Calculated properties

Formula, Space group, Case, Theory, Remark, Result
amorphous In-Ga oxide (In:Ga = 1:5), -, "O atom (bonded to 3 Ga; 2.86 Å from the defect) at an O vacancy holding two H (charge +2; as one H on metal and a hydroxyl; the missing O was bonded to 3 Ga; nearest metals Ga at 2.0 Å, Ga at 2.2 Å, Ga at 2.6 Å, Ga at 3.2 Å and Ga at 3.4 Å)", HSE06 on r2SCAN geometries, such values missed their lab check; a learned potential made the glass, ¹⁷O NMR quadrupolar coupling parameter C_Q 4.34 MHz
"amorphous multicomponent oxide with In, Ga and Zn cations in a mole ratio of 1:1:2", -, "O atom (bonded to 2 In and 2 Zn; 3.82 Å from the defect) at interstitial H (charge +1; as a hydroxyl; nearest metals Zn at 2.5 Å, Zn at 2.6 Å, Zn at 2.6 Å, Zn at 2.9 Å and Zn at 3.0 Å)", LAK on r2SCAN geometries, such values missed their lab check; a learned potential made the glass; includes a lasting rearrangement of the glass, ¹⁷O NMR quadrupolar coupling parameter C_Q 1.62 MHz
second transition state in the aqueous cleavage of the Si-O bond of SiF3-OH by OH⁻, -, "3 further explicit waters, etchant at 1 mol/L, associative path; at this point: Si-O forms", ωB97M-V/SMD//B3LYP-D4, -, Si–O(leaving group) Wiberg bond index 0.62; IAO charge on the central Si atom 1.97 e; IAO charge on the leaving O -0.89 e; Wiberg bond index (WBI) for the incipient Si–O bond 0.15
gas-phase reaction HfCl(NMe2)3 → HfCl(NMe2)2 + NMe2, -, -, a collision-limit estimate on ωB97M-V//PBE0-D3(BJ), not checked against measurements, common logarithm of an upper bound on the high-pressure-limit rate constant in s⁻¹ at 200 °C -24.2; common logarithm of an upper bound on the high-pressure-limit rate constant in s⁻¹ at 300 °C -16.4; common logarithm of an upper bound on the high-pressure-limit rate constant in s⁻¹ at 400 °C -11.0
clean RuAl(110), -, "W atom (in Cl3OW; bonded to O and 3 Cl, and to 2 Ru and Al of the surface) of reacted WOCl4 (split into Cl3OW (on Al and Ru) and Cl (on Al and Ru)), at a coverage of 1.00/nm²", PBEsol ΔSCF on r2SCAN+rVV10 geometries, not checked against measurements; other products may be lower; less sure for a transition metal in a compound, "ΔEB(W 4f7/2) with Φ of the adsorbate-free surface added, referenced to the W site bonded to O and 4 Cl in gaseous WOCl4 -4.81 eV"
"Si(100)-(2×1), with one Cl on each dimer atom, then modified (Cl replaced by F: 1.7 per nm²)", -, "recoil ejection of F from the surface, kick along the outward normal to the F atom, which has 1 F-Si bond to the surface and lies 0.44 Å below the highest atom, 1.18 nm² cell at 0 K", r2SCAN molecular dynamics, this method missed its lab check on differences between elements' cohesive energies, threshold energy for recoil ejection 6.74 eV; recoil threshold in units of the frozen-atom removal energy 1.17
polar orthorhombic (space group No. 29) ZrO2 with Ge on 6.25% of cation sites and uncompensated V_O on 1.56% of the O sublattice, -, "cell relaxed to zero stress, single Zr30Ge2O63 SQS, all units switched together through Pbcm, oxygen penetrating the cation planes", HSE06 on r2SCAN+rVV10 geometries, not checked against measurements, ferroelectric switching barrier 163.2 meV per formula unit
reaction C6H6* → CHCHCHCHCHCH* on Cu(111), -, -, optB88-vdW//rev-vdW-DF2, not checked against measurements, ΔE_rxn (species adsorbed separately) 2.20 eV
Ni2HfSi2, #139, r²SCAN geometry, PBEsol + Boltzmann transport with a constant mean free path, the same calculation in r2SCAN missed its lab check, "low-field ordinary Hall constant at 295 K for a field applied along the a direction (positive if hole-like) 1.03 ×10⁻¹⁰ m³/C; ordinary Hall coefficient R0 in the low-field limit (T = 295 K, H ∥ c, negative for electrons) 0.156 ×10⁻¹⁰ m³/C; ordinary RH at 295 K (low-field limit, directional average, negative if electron-like) 0.741 ×10⁻¹⁰ m³/C"
bixbyite In2O3, Ia-3, "Cu on In's site, S6-symmetric In site, neutral, 2 unpaired electrons, 1e20 defects/cm³", HSE06 (partly with r2SCAN force constants) + T-matrix and Boltzmann transport, the same calculation in r2SCAN missed its lab check; leaves out scattering by the defect's spin or reorientation, average defect scattering rate of 0.5 THz phonons from the force-constant difference alone 0.0062 ns⁻¹; average defect scattering rate of 1 THz phonons from the force-constant difference alone 0.084 ns⁻¹; average defect scattering rate of 1.5 THz phonons from the force-constant difference alone 0.40 ns⁻¹; average defect scattering rate of 2 THz phonons from the force-constant difference alone 1.3 ns⁻¹; average defect scattering rate of 3 THz phonons from the force-constant difference alone 15 ns⁻¹; average defect scattering rate of 4 THz phonons from the force-constant difference alone 25 ns⁻¹
non-crystalline MgSiO3, -, "reaction Si-O + HF → Si-F + H-O of one molecule with one Si-O bond, for one 1.65 Å Si–O bond chosen for a low-energy transition state, attacked Si bonded to 4 O, leaving O bonded to 1 Si and 2 Mg at 93° and 113° to that bond", PBE0-D3(BJ) on r2SCAN+rVV10 geometries, a learned potential made the glass; the molecule splits at another bond first, calculated HOMO–LUMO gap of the product cell at Γ 6.48 eV
Si(OH)3–NHCH3 molecule in water, -, before the bond indicated by the dash is attacked, ωB97M-V/SMD//B3LYP-D4, -, Si–N(leaving group) Wiberg bond index 0.82; IAO charge on the central Si atom 1.91 e; IAO charge on the leaving N -0.90 e; highest occupied MO energy -9.259 eV; lowest virtual orbital energy εL (possibly a diffuse state) 0.706 eV
gas-phase reaction SiH3OCH3 → SiHOCH3 + H2, -, -, PBE0-D3(BJ), not checked against measurements, reaction enthalpy at 298 K 187.8 kJ/mol; reaction entropy at 298 K and 1 bar 113 J/(mol K)
"H-transfer step from adsorbed NH2NH to the Ru(10-15) surface, NH2NH* → NH2N* + H*", -, -, rev-vdW-DF2, -, "transition-state N–H bond length for the bond being broken 1.37 Å; transition-state imaginary-mode wavenumber with immobile slab atoms, sign dropped 1211 1/cm; net charge on the adsorbate at the saddle point (Bader partitioning) -0.39 e; E_ZPE(TS) − E_ZPE(IS) -0.27 eV"
Ga vacancy near the interface of Al2O3 on GaN(0001), -, "in GaN, 6.1 Å from interface 1 (GaN (0001), Ga face, against Al2O3), 4 N neighbours", HSE06, one site in one model; the defect moves or rebonds away from this site; this method missed its lab check; includes rebonding, ΔQ = (Σ mi ΔR_i²)^½ between charge states +3 and 0 12.0 amu^½ Å
aluminum antimonide, -, "silicon in an interstitial position (Si(i)), using elemental reference phases for the atomic chemical potentials", HSE06, a lower state may be missing; not checked against measurements, defect formation energy with EF halfway between the VBM and CBM 3.50 eV; most stable charge state with the Fermi level at midgap 1 e; formation energy at the VBM for charge state +2 1.87 eV; formation energy at the VBM for charge state +1 2.63 eV; formation energy at the VBM for charge state 0 3.58 eV; formation energy at the VBM for charge state -2 6.42 eV